* (010)-oriented monoclinic HfO₂ between two (001)-oriented TiN electrodes with O added at an areal density of 7.5 nm⁻², Al on Ti's site (in the electrode's outer plane; nearest its centre are Al at 0.0 Å, O at 1.8 Å and N at 2.1 Å) in a stack: PBEsol on r2SCAN geometries (remark: atoms' shifts narrowly missed their lab check; one small model of the interface) initial-state Ti 2p binding-energy shift caused by the defect (one atom 2.9 Å from the defect's centre) 0.04 eV, initial-state O 1s binding-energy shift caused by the defect (one atom 3.0 Å from the defect's centre) 0.01 eV, initial-state Ti 2p binding-energy shift caused by the defect (mean over 2 atoms 3.1 Å from the defect's centre, the lower in value of 2 sorts there) -0.03 eV, initial-state Ti 2p binding-energy shift caused by the defect (one atom 3.1 Å from the defect's centre, the higher in value of 2 sorts there) 0.01 eV, initial-state Ti 2p binding-energy shift caused by the defect (mean over 4 atoms 3.2 Å from the defect's centre) 0.01 eV, initial-state O 1s binding-energy shift caused by the defect (one atom 3.2 Å from the defect's centre) 0.00 eV